Relaxed structures from a DFT study of these cases:
- an O vacancy with added H near the interface of Al2O3 on Ge(001)
- an O vacancy near the interface of Al2O3 on Ge(001)

They can include metastable forms and reference structures, such as a clean host or a free molecule. Learned potentials proposed many of the starting structures, and made any amorphous part.

A periodic cell (Al52Ge96H5O89, charge +1), relaxed in r2SCAN:
242
Lattice="11.3521 0 0 0 11.3521 0 0.9681 0.4424 29.8057" pbc="T T T"
O 8.514 8.736 0.07
Ge 5.022 10.55 0.416
Ge 2.055 1.951 0.505
Ge 4.396 4.224 0.474
Ge 7.468 1.398 0.704
Ge 10.582 4.855 0.728
Ge 1.063 6.519 0.816
Ge 7.455 7.427 0.824
Ge 9.869 9.693 0.88
Ge 3.343 0.29 1.868
Ge 5.959 2.909 1.912
Ge 0.28 3.002 1.902
Ge 3.067 5.711 1.955
Ge 5.821 8.771 1.972
Ge 8.836 5.825 2.092
Ge 0.225 8.443 2.073
Ge 8.755 11.383 2.2
Ge 1.751 10.085 3.205
Ge 4.463 7.219 3.326
Ge 10.279 1.516 3.378
Ge 7.332 4.374 3.36
Ge 4.62 1.557 3.487
Ge 1.747 4.262 3.451
Ge 7.323 9.958 3.542
Ge 10.176 7.192 3.617
Ge 0.355 0.087 4.76
Ge 8.792 2.93 4.768
Ge 5.923 5.808 4.77
Ge 3.073 8.639 4.75
Ge 5.965 0.087 4.9
Ge 3.142 2.893 4.892
Ge 0.303 5.698 4.857
Ge 8.757 8.599 4.969
Ge 10.209 4.302 6.242
Ge 4.545 4.37 6.232
Ge 1.693 7.188 6.222
Ge 4.509 9.998 6.231
Ge 10.249 10.055 6.234
Ge 1.723 1.455 6.275
Ge 7.409 1.514 6.259
Ge 7.336 7.145 6.294
Ge 5.956 2.932 7.645
Ge 3.119 5.765 7.644
Ge 0.264 8.583 7.645
Ge 0.27 2.881 7.654
Ge 8.789 5.713 7.657
Ge 5.921 8.591 7.665
Ge 3.127 11.384 7.684
Ge 8.831 11.446 7.67
Ge 4.554 1.475 9.074
Ge 10.224 1.495 9.108
Ge 1.707 4.305 9.059
Ge 7.374 4.316 9.076
Ge 10.206 7.139 9.073
Ge 4.529 7.16 9.073
Ge 1.694 9.967 9.069
Ge 7.381 10.003 9.063
Ge 3.104 2.859 10.495
Ge 8.756 2.89 10.493
Ge 11.64 5.711 10.489
Ge 5.967 5.755 10.466
Ge 3.086 8.529 10.474
Ge 8.765 8.542 10.482
Ge 5.997 11.436 10.506
Ge 11.668 11.413 10.468
Ge 4.569 4.305 11.838
Ge 4.514 9.969 11.815
Ge 10.221 9.994 11.808
Ge 10.186 4.289 11.883
Ge 1.71 7.109 11.936
Ge 1.699 1.429 11.966
Ge 7.389 1.507 11.989
Ge 7.344 7.135 11.956
Ge 11.615 8.6 13.236
Ge 11.512 2.813 13.325
Ge 3.154 5.618 13.304
Ge 8.79 5.679 13.343
Ge 5.863 8.59 13.299
Ge 3.199 11.333 13.328
Ge 8.879 11.375 13.286
Ge 5.917 2.968 13.373
Ge 10.19 7.234 14.649
Ge 7.306 10.074 14.606
Ge 1.728 4.12 14.658
Ge 1.683 9.925 14.721
Ge 4.568 1.452 14.775
Ge 4.532 7.063 14.757
Ge 10.275 1.303 14.908
Ge 7.499 4.193 14.883
Ge 11.762 5.807 15.811
Ge 6.488 0.564 15.972
Ge 2.532 2.136 15.977
Ge 6.393 6.042 16.041
Ge 8.63 8.627 15.983
Ge 2.845 8.275 16.092
Ge 8.38 2.231 16.169
Ge 0.754 11.581 16.279
O 7.535 7.319 16.675
O 1.49 7.04 16.775
H 11.059 5.205 17.052
O 9.151 9.578 17.339
O 3.574 9.113 17.419
H 6.14 11.575 17.41
O 6.214 3.291 17.545
O 2.789 2.693 17.622
O 5.911 6.023 17.82
O 11.852 11.048 17.942
O 8.743 2.341 17.977
O 6.468 9.287 18.161
Al 1.009 6.815 18.528
Al 6.672 7.54 18.53
Al 5.674 4.494 18.628
Al 4.763 9.246 18.646
Al 1.694 3.4 18.678
O 1.897 5.209 18.765
Al 7.016 2.396 18.875
Al 8.444 9.496 18.96
O 11.372 3.213 19.079
O 1.301 8.366 19.16
O 10.795 6.263 19.35
Al 11.784 9.868 19.283
O 5.698 1.4 19.391
O 8.206 7.721 19.379
Al 9.831 2.271 19.547
O 5.108 7.788 19.594
O 4.443 4.701 19.838
O 10.147 9.274 19.809
H 3.492 2.639 19.862
O 4.436 10.453 19.905
O 6.814 3.984 19.98
O 7.714 10.713 20.041
O 8.133 1.884 20.223
O 2.626 2.921 20.23
Al 11.076 4.692 20.185
Al 6.015 11.322 20.235
Al 2.837 5.174 20.302
Al 9.829 7.552 20.326
O 10.287 0.781 20.57
O 9.672 3.817 20.723
O 1.385 10.781 20.656
O 3.028 6.718 21.111
Al 3.108 10.556 21.093
O 1.181 4.997 21.199
Al 8.556 0.375 21.342
Al 5.645 4.468 21.311
Al 4.626 7.668 21.31
Al 8.176 3.212 21.45
Al 11.643 0.488 21.653
O 5.665 6.201 21.688
O 11.192 7.37 21.732
O 8.789 7.037 21.795
Al 1.446 6.666 21.946
Al 2.714 2.44 22.048
O 3.539 9.099 22.033
O 6.239 11.523 22.014
O 3.45 0.723 22.059
O 4.46 3.408 22.144
O 6.247 8.56 22.123
O 0.962 1.977 22.322
Al 7.095 7.023 22.305
O 7.159 4.247 22.441
O 8.638 1.788 22.506
O 8.52 10.398 22.67
Al 4.912 0.629 23.111
Al 10.028 7.129 23.066
Al 6.776 9.926 23.131
O 11.286 10.948 23.156
O 2.532 3.286 23.629
O 1.756 6.638 23.601
Al 3.853 9.132 23.799
Al 4.256 3.518 23.937
O 5.122 10.42 23.919
O 7.423 6.476 23.963
Al 9.768 10.301 23.993
Al 0.83 2.719 24.127
Al 8.802 1.89 24.222
Al 7.099 4.627 24.19
O 10.371 5.806 24.223
O 10.008 8.493 24.163
O 4.823 1.876 24.339
O 10.258 2.91 24.417
O 4.436 7.639 24.364
O 7.349 2.808 24.644
O 5.287 4.837 24.573
Al 1.036 10.952 24.591
Al 12.109 5.942 24.746
O 2.573 10.055 24.66
O 7.151 9.157 24.832
O 8.998 11.64 24.973
O 1.287 1.265 25.093
O 12.143 4.264 25.233
Al 9.931 4.415 25.421
Al 7.642 7.507 25.389
Al 4.875 6.41 25.465
O 11.173 10.109 25.575
O 8.152 4.754 25.729
Al 10.707 8.292 25.945
Al 5.165 1.498 26.092
O 12.008 7.017 26.137
O 6.567 0.411 26.191
Al 6.417 10.005 26.28
Al 7.292 3.278 26.407
O 9.048 7.668 26.411
Al 3.234 10.173 26.394
O 3.709 0.606 26.471
O 6.328 6.927 26.471
O 2.743 3.131 26.659
O 3.744 5.913 26.725
Al 8.382 11.721 26.74
Al 2.119 1.47 26.825
O 5.621 3.023 26.842
O 4.873 9.614 26.946
O 8.464 2.174 27.02
Al 0.882 3.861 27.011
O 2.748 8.526 26.971
O 10.417 4.059 27.086
O 1.675 10.982 27.232
Al 2.124 6.86 27.286
O 7.919 9.986 27.317
O 11.926 2.192 27.539
Al 11.25 10.599 27.455
O 9.978 0.419 27.567
Al 3.456 4.374 27.623
O 10.712 8.932 27.657
Al 10.121 2.289 27.817
O 1.761 5.117 27.881
Al 8.979 8.689 27.964
Al 6.387 6.834 28.284
Al 3.866 8.618 28.452
O 2.615 1.362 28.948
O 6.225 5.189 28.857
O 7.994 7.46 28.887
H 5.564 10.5 28.866
O 2.53 7.346 28.984
Al 2.117 11.043 29.008
O 5.236 7.794 29.072
H 10.959 5.036 29.164
O 11.753 10.81 29.318
O 3.943 3.774 29.359
O 9.634 2.583 29.496
O 3.293 9.937 29.456
O 7.325 0.722 29.66

A periodic cell (Al52Ge96H5O89, charge +1), relaxed in r2SCAN:
242
Lattice="11.3521 0 0 0 11.3521 0 0.9681 0.4424 29.8057" pbc="T T T"
O 8.535 8.707 0.077
Ge 5.026 10.563 0.416
Ge 2.052 1.956 0.51
Ge 4.389 4.218 0.487
Ge 7.458 1.423 0.654
Ge 10.595 4.872 0.741
Ge 1.074 6.535 0.813
Ge 7.459 7.423 0.854
Ge 9.882 9.691 0.876
Ge 3.357 0.313 1.875
Ge 5.974 2.923 1.913
Ge 0.305 3.03 1.924
Ge 3.083 5.74 1.952
Ge 5.842 8.802 1.983
Ge 8.856 5.841 2.117
Ge 0.248 8.464 2.074
Ge 8.776 0.072 2.152
Ge 1.767 10.112 3.211
Ge 4.478 7.25 3.331
Ge 10.289 1.541 3.377
Ge 7.346 4.392 3.369
Ge 4.639 1.586 3.492
Ge 1.774 4.305 3.463
Ge 7.353 10.013 3.529
Ge 10.2 7.226 3.626
Ge 0.374 0.122 4.761
Ge 8.814 2.961 4.778
Ge 5.946 5.845 4.774
Ge 3.096 8.677 4.76
Ge 5.995 0.13 4.902
Ge 3.178 2.943 4.899
Ge 0.331 5.744 4.871
Ge 8.788 8.655 4.963
Ge 10.236 4.347 6.244
Ge 1.72 7.235 6.241
Ge 4.537 10.047 6.232
Ge 1.746 1.508 6.261
Ge 7.434 1.556 6.274
Ge 4.581 4.418 6.254
Ge 7.364 7.199 6.283
Ge 10.279 10.096 6.251
Ge 8.866 0.147 7.685
Ge 0.307 2.938 7.652
Ge 6.004 2.989 7.672
Ge 3.152 5.82 7.664
Ge 8.825 5.777 7.651
Ge 0.3 8.634 7.674
Ge 5.958 8.646 7.66
Ge 3.159 11.454 7.671
Ge 4.575 1.541 9.082
Ge 10.265 1.563 9.112
Ge 1.732 4.36 9.075
Ge 7.438 4.388 9.093
Ge 4.564 7.235 9.078
Ge 10.235 7.181 9.098
Ge 1.732 10.056 9.068
Ge 7.415 10.054 9.069
Ge 3.128 2.926 10.519
Ge 8.848 2.981 10.522
Ge 6.01 5.824 10.46
Ge 11.675 5.754 10.527
Ge 3.135 8.636 10.466
Ge 8.809 8.611 10.499
Ge 0.357 11.501 10.48
Ge 6.025 11.5 10.494
Ge 4.6 4.394 11.831
Ge 4.546 10.074 11.84
Ge 10.289 10.055 11.813
Ge 7.435 1.586 11.94
Ge 1.74 7.227 11.899
Ge 1.75 1.484 12.015
Ge 10.3 4.3 12.008
Ge 7.39 7.188 11.96
Ge 3.207 5.794 13.247
Ge 8.94 11.485 13.238
Ge 5.952 3.021 13.32
Ge 5.894 8.662 13.278
Ge 11.746 8.75 13.263
Ge 8.847 5.747 13.364
Ge 3.144 11.332 13.393
Ge 11.659 2.822 13.534
Ge 7.342 10.192 14.511
Ge 10.268 7.345 14.6
Ge 4.576 1.511 14.688
Ge 1.877 4.363 14.707
Ge 7.465 4.293 14.847
Ge 4.495 7.249 14.766
Ge 1.46 10.263 14.9
Ge 10.291 1.202 15.04
Ge 11.781 5.941 15.839
Ge 6.463 0.619 15.905
Ge 8.624 8.687 15.877
Ge 6.346 6.162 15.975
Ge 8.334 2.328 16.143
Ge 2.728 8.465 16.087
Ge 3.341 3 16.17
O 7.548 7.419 16.624
O 1.432 7.151 16.894
O 4.639 3.882 16.997
H 11.029 5.243 16.995
H 6.091 11.363 17.231
O 9.121 9.75 17.341
O 2.251 2.373 17.413
Ge 10.215 11.378 17.436
O 3.456 9.189 17.506
H 1.249 10.549 17.488
O 5.928 6.07 17.762
O 8.56 2.58 18.012
O 11.797 10.4 18.017
O 6.455 9.292 18.201
Al 5.187 4.623 18.439
Al 0.984 6.698 18.596
Al 6.61 7.527 18.551
Al 1.634 3.238 18.743
Al 4.724 9.267 18.658
O 1.762 5.089 18.797
O 5.821 1.356 18.956
Al 7.089 2.467 19.023
Al 8.343 9.479 19.005
O 11.258 3.159 19.063
O 10.683 6.223 19.317
O 8.145 7.708 19.377
O 6.513 4.027 19.515
Al 9.793 2.238 19.605
O 5.047 7.791 19.58
O 1.355 8.083 19.553
Al 11.802 9.549 19.635
O 10.074 9.194 19.811
O 4.274 4.803 19.86
O 4.428 10.521 19.881
O 7.682 10.749 20.025
Al 5.988 11.429 20.074
Al 11.038 4.66 20.15
O 2.398 3.098 20.333
Al 9.747 7.469 20.325
O 8.073 1.986 20.393
Al 2.642 4.977 20.432
O 10.204 0.751 20.615
O 1.352 10.696 20.741
O 9.706 3.777 20.835
Al 5.6 4.404 21.113
Al 3.122 10.536 21.108
O 3.016 6.565 21.216
O 0.973 5.143 21.262
Al 4.556 7.527 21.28
Al 8.305 0.343 21.477
O 5.683 6.113 21.596
Al 11.557 0.463 21.688
O 11.094 7.532 21.695
O 6.296 0.488 21.795
Al 8.412 3.101 21.765
Al 1.371 6.828 21.845
O 8.769 6.918 21.785
Al 2.705 2.393 21.922
O 3.469 0.694 22.018
O 3.525 9.035 21.979
O 4.562 3.29 22.06
O 6.248 8.453 22.131
O 7.182 4.203 22.301
Al 7.08 6.911 22.261
O 0.952 1.893 22.356
O 8.762 1.637 22.675
O 8.388 10.316 22.737
Al 5.003 0.681 22.984
Al 10.024 7.126 23.05
O 11.24 10.878 23.166
Al 6.777 9.67 23.274
O 2.57 3.272 23.512
O 1.574 6.883 23.54
Al 3.857 9.116 23.742
O 5.184 10.414 23.724
Al 4.292 3.459 23.83
O 7.387 6.421 23.938
Al 9.74 10.244 23.995
Al 0.883 2.706 24.079
Al 7.068 4.589 24.099
O 10.36 5.793 24.197
O 9.931 8.455 24.192
O 4.852 1.829 24.309
Al 8.852 1.835 24.412
O 10.28 2.913 24.424
O 4.436 7.633 24.36
O 5.274 4.798 24.514
O 7.353 2.807 24.555
O 2.611 10.061 24.625
Al 1.04 10.923 24.574
Al 12.117 5.962 24.679
O 7.104 9.024 24.934
O 9.015 11.528 25.023
O 1.305 1.245 25.065
O 0.87 4.277 25.157
Al 9.926 4.433 25.381
Al 4.867 6.372 25.44
Al 7.662 7.362 25.428
O 11.213 10.053 25.58
O 8.14 4.751 25.672
Al 10.709 8.251 25.954
Al 5.19 1.446 26.059
O 11.999 6.973 26.127
O 6.584 11.685 26.202
Al 7.306 3.268 26.333
O 9.06 7.592 26.449
Al 6.433 9.928 26.37
Al 3.226 10.153 26.379
O 3.724 0.582 26.46
O 6.319 6.835 26.483
O 2.759 3.119 26.651
O 3.726 5.893 26.698
Al 2.131 1.457 26.792
O 8.564 2.135 26.754
O 5.683 2.949 26.822
Al 8.396 11.641 26.763
Al 0.897 3.863 26.944
O 4.854 9.577 26.946
O 10.439 4.075 27.027
O 2.721 8.515 26.956
O 1.683 10.981 27.22
Al 2.109 6.844 27.27
O 7.936 9.928 27.372
O 11.926 2.189 27.474
Al 11.261 10.568 27.453
Al 3.426 4.376 27.631
O 9.979 11.745 27.595
Al 10.139 2.285 27.738
O 10.72 8.9 27.659
O 1.745 5.102 27.87
Al 9.003 8.626 27.999
Al 6.386 6.796 28.3
Al 3.857 8.598 28.435
O 6.221 5.156 28.864
O 7.992 7.421 28.92
H 5.545 10.501 28.879
O 2.594 1.367 28.957
O 2.537 7.323 28.968
Al 2.128 11.041 28.998
O 5.237 7.782 29.052
H 10.97 5.038 29.18
O 11.768 10.783 29.303
O 9.518 2.634 29.354
O 3.936 3.777 29.356
O 3.296 9.923 29.439
O 7.316 0.737 29.62

A periodic cell (Al52Ge96H5O89, charge -1), relaxed in r2SCAN:
242
Lattice="11.3521 0 0 0 11.3521 0 0.9681 0.4424 29.8057" pbc="T T T"
O 8.522 8.765 0.076
Ge 5.045 10.567 0.445
Ge 2.075 1.965 0.514
Ge 4.41 4.237 0.474
Ge 7.496 1.421 0.704
Ge 10.61 4.875 0.747
Ge 1.086 6.542 0.818
Ge 7.473 7.453 0.838
Ge 9.886 9.718 0.879
Ge 3.369 0.319 1.89
Ge 5.992 2.939 1.914
Ge 0.318 3.03 1.925
Ge 3.096 5.742 1.954
Ge 5.854 8.8 2.003
Ge 8.865 5.856 2.106
Ge 0.254 8.475 2.071
Ge 8.791 0.065 2.206
Ge 1.778 10.114 3.223
Ge 4.491 7.244 3.343
Ge 10.314 1.545 3.396
Ge 7.363 4.402 3.373
Ge 4.662 1.589 3.499
Ge 1.789 4.301 3.466
Ge 10.213 7.228 3.628
Ge 7.367 9.993 3.56
Ge 0.393 0.123 4.783
Ge 8.832 2.965 4.787
Ge 5.959 5.841 4.788
Ge 3.108 8.672 4.769
Ge 6.012 0.125 4.918
Ge 3.193 2.937 4.906
Ge 0.344 5.74 4.875
Ge 8.801 8.636 4.99
Ge 4.552 10.037 6.245
Ge 1.773 1.503 6.284
Ge 7.456 1.551 6.285
Ge 10.254 4.341 6.26
Ge 4.591 4.411 6.265
Ge 1.732 7.229 6.251
Ge 7.374 7.18 6.31
Ge 10.29 10.092 6.264
Ge 8.882 0.139 7.707
Ge 0.327 2.931 7.673
Ge 6.015 2.975 7.676
Ge 3.163 5.812 7.681
Ge 8.834 5.754 7.676
Ge 0.315 8.634 7.682
Ge 5.963 8.629 7.684
Ge 3.183 11.44 7.693
Ge 4.605 1.526 9.102
Ge 10.3 1.54 9.135
Ge 7.446 4.349 9.112
Ge 1.752 4.355 9.103
Ge 4.572 7.215 9.112
Ge 10.248 7.18 9.096
Ge 1.758 10.037 9.088
Ge 7.419 10.042 9.088
Ge 3.162 2.91 10.533
Ge 8.857 2.937 10.535
Ge 6.011 5.782 10.481
Ge 11.679 5.77 10.534
Ge 3.135 8.612 10.511
Ge 8.819 8.595 10.506
Ge 0.412 11.49 10.512
Ge 6.041 11.479 10.537
Ge 10.306 10.047 11.81
Ge 4.61 4.365 11.881
Ge 4.526 10.073 11.884
Ge 7.471 1.535 11.992
Ge 10.298 4.304 11.97
Ge 1.746 7.201 11.959
Ge 7.388 7.169 11.956
Ge 1.778 1.507 12.054
Ge 3.103 5.651 13.302
Ge 8.85 5.728 13.348
Ge 5.902 8.637 13.278
Ge 11.662 8.693 13.306
Ge 9.012 11.435 13.302
Ge 5.965 2.944 13.354
Ge 11.721 2.946 13.493
Ge 3.267 11.453 13.477
Ge 7.442 10.034 14.543
Ge 4.495 7.138 14.685
Ge 10.26 7.232 14.686
Ge 7.537 4.198 14.811
Ge 1.65 10.096 14.839
Ge 4.579 1.657 14.939
Ge 2.064 4.099 14.933
Ge 10.464 1.318 14.955
Ge 6.647 0.571 15.784
Ge 0.518 5.798 15.782
Ge 6.291 5.988 15.928
Ge 8.591 8.495 15.991
Ge 8.496 2.247 16.088
Ge 2.798 8.328 16.099
Ge 0.909 0.401 16.61
O 7.444 7.198 16.694
O 1.488 7.093 16.84
H 11.083 5.238 17.003
H 6.468 11.471 17.241
O 9.083 9.444 17.397
O 3.522 9.111 17.471
Ge 4.349 1.673 17.609
O 5.811 3.065 17.613
H 10.496 10.151 17.576
O 5.665 5.842 17.668
O 3.326 3.373 17.759
O 8.662 2.475 17.925
O 11.367 10.538 17.916
Al 4.79 4.373 18.232
O 6.443 9.131 18.195
Al 6.548 7.313 18.503
Al 0.972 6.763 18.565
Al 1.819 3.372 18.684
Al 4.738 9.156 18.664
Al 6.998 2.474 18.896
O 1.797 5.2 18.886
O 11.425 3.123 18.96
Al 8.259 9.315 18.984
O 5.729 1.291 19.282
O 10.719 6.202 19.332
O 8.076 7.527 19.391
O 1.28 8.243 19.363
Al 9.836 2.245 19.473
Al 11.66 9.657 19.499
O 5.015 7.666 19.574
O 4.423 4.764 19.871
O 9.994 9.122 19.864
O 4.43 10.393 19.904
O 8.154 1.761 20.13
O 6.886 3.829 20.065
Al 11.115 4.613 20.103
O 7.659 10.604 20.054
Al 6.001 11.25 20.235
O 2.46 3.106 20.326
Al 9.721 7.399 20.336
O 10.298 0.708 20.519
Al 2.741 4.974 20.46
O 9.693 3.722 20.619
O 1.342 10.716 20.645
Al 3.083 10.494 21.077
Al 5.659 4.44 21.199
O 2.99 6.576 21.211
Al 8.559 0.334 21.28
Al 8.139 3.199 21.346
O 1.007 5.031 21.31
Al 4.546 7.537 21.299
Al 11.621 0.468 21.645
O 5.64 6.147 21.711
O 11.113 7.416 21.725
O 8.74 6.956 21.831
Al 2.706 2.42 21.93
Al 1.359 6.689 21.93
O 3.414 0.673 22.013
O 3.492 9.028 22.008
O 6.197 11.51 21.99
O 4.54 3.343 22.099
O 6.223 8.521 22.119
O 0.95 1.916 22.336
Al 7.051 6.973 22.321
O 8.612 1.764 22.434
O 7.244 4.28 22.439
O 8.488 10.383 22.652
Al 4.866 0.608 23.079
Al 10.001 7.122 23.071
Al 6.742 9.898 23.106
O 11.26 10.906 23.137
O 2.548 3.28 23.534
O 1.634 6.79 23.605
Al 3.82 9.087 23.772
Al 4.275 3.493 23.853
O 5.081 10.39 23.882
O 7.37 6.479 23.997
Al 9.732 10.286 23.969
Al 8.792 1.887 24.146
Al 0.852 2.714 24.063
Al 7.098 4.612 24.162
O 10.34 5.807 24.246
O 9.957 8.485 24.179
O 4.798 1.847 24.317
O 10.25 2.903 24.379
O 4.41 7.611 24.374
O 7.338 2.775 24.627
O 5.282 4.803 24.561
O 2.557 10.039 24.642
Al 1.019 10.937 24.564
Al 12.085 5.953 24.735
O 7.128 9.165 24.834
O 8.994 11.647 24.942
O 1.286 1.256 25.06
O 0.822 4.26 25.182
Al 9.91 4.395 25.387
Al 7.629 7.519 25.394
Al 4.889 6.378 25.453
O 11.176 10.095 25.571
O 8.139 4.726 25.714
Al 10.694 8.282 25.947
Al 5.151 1.496 26.062
O 6.557 0.412 26.174
O 11.988 6.997 26.16
Al 6.408 10.01 26.281
Al 7.28 3.254 26.38
O 9.03 7.672 26.428
Al 3.227 10.161 26.371
O 3.703 0.594 26.453
O 6.323 6.93 26.481
O 2.748 3.116 26.634
O 3.756 5.899 26.722
Al 8.381 11.729 26.708
Al 2.11 1.459 26.773
O 5.61 3.012 26.832
O 4.865 9.617 26.95
O 8.451 2.171 27.031
Al 0.894 3.852 26.964
O 10.429 4.046 27.043
O 2.745 8.516 26.956
O 1.677 10.983 27.22
Al 2.127 6.843 27.277
O 7.914 10.001 27.313
Al 11.252 10.597 27.438
O 9.982 0.42 27.533
O 11.933 2.185 27.508
Al 3.468 4.352 27.603
O 10.705 8.935 27.657
Al 10.127 2.288 27.79
O 1.768 5.096 27.86
Al 8.972 8.706 27.967
Al 6.391 6.845 28.289
Al 3.865 8.621 28.435
O 6.25 5.2 28.863
O 7.991 7.486 28.904
H 5.573 10.507 28.901
O 2.617 1.374 28.968
O 2.534 7.339 28.973
Al 2.121 11.058 28.995
O 5.232 7.8 29.071
H 10.997 5.05 29.179
O 11.755 10.824 29.301
O 3.961 3.782 29.35
O 3.285 9.937 29.439
O 9.661 2.581 29.477
O 7.344 0.736 29.679
